Crystal; Symmetry; System; Method; Remark; Result; measured
VNbGe₂Sb₂; P4mm, #99; niobium-site scandium, 1 in every 4 substituted; MS-PBEl; doubtful: it includes the strain energy of another functional's geometry; energy of substitution -0.32 eV; -
Ag₂ScYSr₂S₂Se₄; C2/m, #12; -; PET-OMat-S (machine-learned potential); -; "shear sound speed (polycrystalline) 2.253 km s⁻¹; Debye temperature from elastic constants 258.6 K"; -
Ca2Bi2Se5; P-3m1; Lu substituting for Ca, 1 in 8; r2SCAN+D3(BJ); -; "lattice parameter along the a axis 4.185 angstrom; unit cell dimension c 16.47 angstrom; mean dopant–neighbour distance over the 6 closest atoms 2.834 angstrom; relative change in mean atomic volume 0.324 %"; -
AlAgYLa; F4̄3m, #216; -; PET-OMAD-S (machine-learned potential); -; ΔHf -0.34 eV/atom; -
IrCs₂Cl₄Br₂ (100); I4/mmm, #139; slab thickness = 3.7 Å; r2SCAN+SOC; doubtful; valence band maximum below the vacuum level 6.25 eV; -
In₈Se₇S; R3m, #160; -; rev-vdW-DF2; -; E_mix (ref. InS and InSe, both R3̄m) 1.547 meV/atom; -
AlCuTi (112̄0); P6̄m2, #187; slab thickness = 8.4 Å; HSE06; doubtful: it includes the strain energy of another functional's geometry; surface energy γ 1.96 J/m²; -
Ru₁₂W; Im3̄, #204; ruthenium-site gold, 1 in every 24 substituted; LAK; doubtful: it includes the strain energy of another functional's geometry; energy of substitution 0.72 eV; -
In₄IrLa (001); Pmma, #51; slab thickness = 22.3 Å; HSE06; doubtful: it includes the strain energy of another functional's geometry; surface energy γ 0.90 J/m²; -
SnPt₆Zr; P4/mmm, #123; tin-site antimony, 1 in every 4 substituted; r2SCAN+SOC; -; density of states N(E) averaged over approximately EF ± 0.4 eV 0.302 states/eV per atom; -
Al₅Cu₂Ni₃ (100); Cmmm, #65; slab thickness = 8.1 Å; SG4; doubtful: it includes the strain energy of another functional's geometry; surface energy γ 1.64 J/m²; -
SrZnSi; P63/mmc; Ge substituting for Si, 1 in 8; AM05; -; density of states N(E) averaged over approximately EF ± 0.4 eV 0.294 states/eV per atom; -
InPt₂La₂; P4/mbm, #127; indium-site aluminum, 1 in every 6 substituted; r2SCAN; -; energy of substitution 0.50 eV; -
MoNbS₂Se₂; Cm, #8; nanosheet, 1 layer thick; r2SCAN+D3(BJ)-ATM; -; density of states N(E) averaged over approximately EF ± 0.2 eV 0.495 states/eV per atom; -
B₈As₃P₅; Cm, #8; -; r2SCAN; -; "reciprocal of the direction-averaged inverse hole effective mass 0.319 m_e; E_mix (ref. BP and BAs, both P63mc) 10.19 meV/atom"; -
MgScPdNi; F-43m; neutral Sc-on-Mg antisite, 32-atom cell; LDA; -; density of states N(E) averaged over approximately EF ± 0.4 eV 0.627 states/eV per atom; -
Hf₂N₂O; I4/mmm, #139; -; MACE-MPA-0+D3(BJ) (machine-learned potential); -; average volume per atom 17.3 Å³/atom; -
SnGaIr₂Ba (100); P4/nmm, #129; slab thickness = 6.6 Å; r2SCAN+SOC; -; work function φ 3.56 eV; -
Mn₆MoTi₅; Immm, #71; -; HISS; -; computed bandgap 0.00 eV; -
AlCuPt₂; P4/mmm, #123; platinum-site germanium, 1 in every 16 substituted; r2SCAN+SOC; doubtful: it includes the strain energy of another functional's geometry; energy of substitution 2.10 eV; -
NiTa₄P (101); P4/mcc, #124; slab thickness = 3.8 Å; HSEsol; -; computed bandgap 0.00 eV; -
LaZnGa3; -; (100) film, about 9 Å thick, with Tl for the outermost Ga; r2SCAN; -; work function φ 3.93 eV; -
YCu2Ga2; P4/nmm; -; r2SCAN; -; "lattice parameter along the a axis 4.076 angstrom; unit cell dimension c 10.10 angstrom; calculated density 7.033 g/cm^3; mean nearest-neighbour distance 2.547 angstrom; min. internuclear distance 2.370 angstrom"; -
NiAs-type MgTe; P63/mmc; -; DD-RSH-CAM; -; "computed widest band gap in the vicinity of the Fermi level 1.600 eV; computed energy of the lowest unoccupied state relative to the highest occupied state 1.600 eV"; MgTe (phase not stated): band gap = 3.49 eV
Zn₆SeTe₅; Cm, #8; zinc-site aluminum (site 3 of 6), 1 in every 18 substituted; PBEsol; doubtful; energy of substitution 0.92 eV; -
Al₆P₅Sb; C2, #5; antimony-site germanium, 1 in every 4 substituted; optB88-vdW; -; "computed widest band gap in the vicinity of the Fermi level 1.002 eV; computed energy of the lowest unoccupied state relative to the highest occupied state 0.000 eV"; -
ZnCu₆Pt₅ (001); Immm, #71; slab thickness = 11.4 Å; r2SCAN; -; density of states N(E) averaged over approximately EF ± 0.2 eV 0.523 states/eV per atom; -
kotulskite (palladium monotelluride); -; palladium-site phosphorus, 1 in every 16 substituted; r2SCAN; -; "lattice parameter along the a axis 4.192 angstrom; unit cell dimension c 5.764 angstrom; mean dopant–neighbour distance over the 8 closest atoms 2.893 angstrom; relative change in mean atomic volume 0.933 %"; -
AgPd₆Pt; Fm3̄m, #225; palladium-site iron, 1 in every 24 substituted; PBEsol; -; "spin polarization near the Fermi level -6.56 %; maximum local spin moment 3.386 μB"; -
Al₂CuNi₂Ti; Amm2, #38; -; r2SCAN; -; density of states N(E) averaged over approximately EF ± 0.4 eV 0.668 states/eV per atom; -
InPd₈; I4/mmm, #139; -; N12; -; computed bandgap 0.00 eV; -
Tl₅Se₂I; I4/mcm, #140; neutral vacancy on the thallium sublattice (6-fold site), 32-atom simulation cell, with respect to the elemental phases; optB88-vdW; doubtful: it includes the strain energy of another functional's geometry; formation enthalpy 1.11 eV; -